{"compound": "diffusion of the Si vacancy along the coincidence interface of tetragonal MoSi2(110) with Si-terminated 3C-SiC(111)", "system": "commensurate 4:9 interface supercell, rotated 0.1°, SiC strained -2%/-2.3%", "method": "RPBE", "remark": "the same calculation in r2SCAN missed its lab check; an idealized interface", "segregation energy from the same defect in bulk MoSi2 (negative if bound) [eV]": -0.52}